formula & symmetry & system & theory & remark & result \\
\hline
HfSnS2 & R-3m & neutral Sn vacancy, 36-atom cell & r2SCAN meta-GGA & - & DOS near E$_{F}$ (about ±0.4 eV) 0.389 states/eV per atom \\
Nb$_{3}$Au & #123 & Cd$_{Au}$ center, substitution level 1/8 & r2SCAN+SOC & - & DOS near E$_{F}$ (about ±0.4 eV) 0.852 states/eV per atom \\
Sc$_{2}$AgGa & #225 & Pt$_{Ga}$ center, substitution level 1/8 & rMS-RPBEl & - & DOS near E$_{F}$ (about ±0.4 eV) 0.694 states/eV per atom \\
CoPdSb$_{2}$ & #164 & - & r2SCAN+rVV10 & - & DOS near E$_{F}$ (about ±0.4 eV) 0.564 states/eV per atom \\
ordered YP$_{0.75}$Sb$_{0.25}$ & #65 & - & HSE06 hybrid DFT & - & DOS near E$_{F}$ (about ±0.4 eV) 0.075 states/eV per atom \\
RhNi$_{2}$Al$_{3}$ & #123 & Li$_{Ni}$ center, substitution level 1/8 & r2SCAN meta-GGA & - & DOS near E$_{F}$ (about ±0.4 eV) 0.360 states/eV per atom \\
Al10As3P5Sb2 & Pm & - & r2SCAN meta-GGA & - & DOS near E$_{F}$ (about ±0.4 eV) 0.237 states/eV per atom \\
Y2Ir3NiAl4 & P-4m2 & neutral Ni interstitial, 30-atom cell & r2SCAN+rVV10 & - & DOS near E$_{F}$ (about ±0.4 eV) 0.499 states/eV per atom \\
HfZrBi & #107 & - & HISS & - & DOS near E$_{F}$ (about ±0.4 eV) 0.557 states/eV per atom \\
InZr4SiC2 & P-6m2, hexagonal & neutral C_i defect, periodic cell with 32 atoms & DFT (PBEsol) & - & DOS near E$_{F}$ (about ±0.4 eV) 0.343 states/eV per atom \\
Ta$_{7}$VC$_{8}$ & #2 & Si$_{C}$ center (site 4 of 4), substitution level 1/16 & HSE06 hybrid DFT & - & DOS near E$_{F}$ (about ±0.4 eV) 0.260 states/eV per atom \\
LaCo$_{2}$B$_{2}$ & #139 & neutral V$_{La}$ center, supercell of 25 atoms & DFT (PBEsol) & - & DOS near E$_{F}$ (about ±0.4 eV) 0.422 states/eV per atom \\
Zr$_{4}$GaSb & #124 & - & HSE06 hybrid DFT & - & DOS near E$_{F}$ (about ±0.4 eV) 0.496 states/eV per atom \\
Cu$_{5}$ZnO$_{8}$ & #119 & Cd$_{Cu}$ center (4-fold site), substitution level 1/10 & HSE06 hybrid DFT & - & DOS near E$_{F}$ (about ±0.4 eV) 0.003 states/eV per atom; total magnetic moment per cell 17 μB; maximum local spin moment 1.090 μB \\
Si$_{8}$CGe$_{7}$ & #6 & - & r2SCAN meta-GGA & - & DOS near E$_{F}$ (about ±0.4 eV) 0.058 states/eV per atom \\
Ba$_{2}$Ti$_{5}$O$_{9}$ & #123 & neutral V$_{O}$ center (site 1 of 4), supercell of 32 atoms & r2SCAN+D3(BJ)-ATM & - & DOS near E$_{F}$ (about ±0.4 eV) 0.431 states/eV per atom \\
B11 TiAg & P4/nmm & K-on-Ti substitution, 1/16 substitution & DFT (PBEsol) & - & DOS near E$_{F}$ (about ±0.4 eV) 0.685 states/eV per atom \\
Y$_{2}$PtSi & #38 & neutral V$_{Si}$ center, supercell of 24 atoms & r2SCAN+SOC & - & DOS near E$_{F}$ (about ±0.4 eV) 0.529 states/eV per atom \\
Ta8BiS15 & R3m & - & TM & - & DOS near E$_{F}$ (about ±0.4 eV) 0.480 states/eV per atom \\
Mg12In3Bi & P4/mmm & Pb substituting for Mg (site 1 of 5), 1 in 24 & DFT (PBEsol) & - & DOS near E$_{F}$ (about ±0.4 eV) 0.389 states/eV per atom \\
RuRh7 & Fm-3m & neutral Rh vacancy (next to 10 Rh and 2 Ru), 32-atom cell & SCAN & - & DOS near E$_{F}$ (about ±0.4 eV) 1.273 states/eV per atom \\
Ta$_{10}$CoIr & #12 & - & DFT (PBEsol) & doubtful: it relaxed to a cell whose proportions differ from the given one's by over 8% & DOS near E$_{F}$ (about ±0.4 eV) 0.751 states/eV per atom; spin polarization P close to the Fermi level 2.58 %; maximum local spin moment 0.661 μB; ΔH$_{mix}$ relative to Ta$_{5}$Ir (Cmmm) and Ta$_{5}$Co (Cmmm) 4.070 meV per atom \\
Y2Rh3Ge & R-3m & La substituting for Y, 1 in 8 & HSE06 hybrid DFT & - & DOS near E$_{F}$ (about ±0.4 eV) 0.390 states/eV per atom \\
CaNi$_{3}$Cu$_{2}$ & #191 & Fe$_{Ni}$ center, substitution level 1/18 & r2SCAN meta-GGA & - & DOS near E$_{F}$ (about ±0.4 eV) 0.793 states/eV per atom; spin polarization P close to the Fermi level -34.07 %; total magnetic moment per cell 6.893 μB; maximum local spin moment 3.083 μB \\
KTiF$_{2}$Cl$_{2}$ & #123 & - & r2SCAN meta-GGA & doubtful: the cells may be in different spin or electronic states, so their differences needn't come from the stated change & DOS near E$_{F}$ (about ±0.4 eV) 0.361 states/eV per atom \\
Cu3Au-type PtNi$_{3}$ & - & Ta$_{Ni}$ center, substitution level 1/24 & DFT (PBEsol) & - & DOS near E$_{F}$ (about ±0.4 eV) 1.499 states/eV per atom; spin polarization P close to the Fermi level -41.86 %; total magnetic moment per cell 14.51 μB; maximum local spin moment 0.687 μB \\
ordered Hf$_{0.5}$Ti$_{0.5}$Te$_{2}$ & #74 & - & DFT (PBEsol) & - & DOS near E$_{F}$ (about ±0.4 eV) 0.424 states/eV per atom; isotropic shear modulus μ (Hill approximation) 17.74 GPa; modulus of elasticity (Hill average) 46.15 GPa; isotropic Poisson ratio (VRH) 0.300; longitudinal acoustic velocity (polycrystalline average) 2.920 km s⁻¹; v$_{t}$ (polycrystal) 1.559 km s⁻¹ \\
SrFe$_{2}$PAs & #107 & Sn$_{As}$ center, substitution level 1/5 & HSE06 hybrid DFT & - & DOS near E$_{F}$ (about ±0.4 eV) 0.292 states/eV per atom \\
Hf$_{3}$Ni$_{4}$As$_{4}$ & #1 & Sn$_{As}$ center (site 1 of 4), substitution level 1/12 & HSE06 hybrid DFT & - & DOS near E$_{F}$ (about ±0.4 eV) 0.192 states/eV per atom \\
Ag$_{2}$Cr$_{3}$TaS$_{8}$ & #166 & - & AM05 & - & DOS near E$_{F}$ (about ±0.4 eV) 0.284 states/eV per atom; spin polarization P close to the Fermi level 47.05 %; maximum local spin moment 2.779 μB \\
Co$_{3}$Pd & #139 & Cu$_{Co}$ center (site 2 of 2), 16.7% Cu doping & HSE06 hybrid DFT & doubtful: the cell isn't fully relaxed & DOS near E$_{F}$ (about ±0.4 eV) 0.300 states/eV per atom; spin polarization P close to the Fermi level -33.52 %; total magnetic moment per cell 10.89 μB; maximum local spin moment 2.375 μB \\
TaMo$_{2}$SnS$_{8}$ & #187 & - & DFT-LDA & - & DOS near E$_{F}$ (about ±0.4 eV) 0.245 states/eV per atom \\